compound; space group; case; functional; remark; result
cinnabar-type mercury telluride; -; temperature: 300; Boltzmann equation in r2SCAN+rVV10; -; mean relative phonon linewidth at 300 K (BTE, r2SCAN) 9.15 %
AuBTe2; I-42d; -; HSE06+D3; without LO-TO splitting; highest Γ-point phonon frequency 559 cm^-1
lithium niobate-type magnesium titanate; -; -; r2SCAN+U; -; decomposition energy (negative if stable) 22 meV per atom
PbGa2O5; Cmcm; wavelength: 355, thickness: 2000, diameter: 80, bias: 5, gap: HSE06, bands: semilocal; AMSET (on r2SCAN's bands); -; "electron mobility (μe) in the PD 147.8 cm2/V·s; μp in the photodiode 8.3 cm2/V·s"
Sc3InO6; Ia-3; -; r²SCAN; -; "crystallographic density Dx 4.70 g/cm^3; decomposition energy (negative if stable) 21 meV per atom; crystal binding energy relative to isolated atoms 6.49 eV atom⁻¹"
HoCoNiB2; I-4m2; -; PBEsol; -; formation energy per atom -0.6 eV atom⁻¹
TiNb2SbTe6; Fmm2; temperature: 600, bands: hse06, doping: 21; Boltzmann transport at a constant relaxation time (r2SCAN's bands fitted to HSE06's, with spin-orbit coupling); -; "p-type Seebeck coefficient S (CRTA, p = 10²¹ cm⁻³, T = 600 K) 140 μV K⁻¹; inertial (conductivity) effective mass at 10²¹ holes/cm³ and 600 K 4.73 m₀; Fermi surface complexity factor at a hole concentration of 10²¹ cm⁻³ and 600 K 0.5; power factor S²σ at optimal hole doping at 600 K for a relaxation time of 10 fs 13.1 μW/(cm K²); maximum p-type power factor along the best axis at 600 K (τ = 10 fs) 16.4 μW/(cm K²); p-type PF_best/PF_worst at 600 K and the optimal doping for the best axis 1.6"
MgAgAl; Cmcm; (113) surface; r²SCAN; -; surface energy per unit area 1.0 J m-2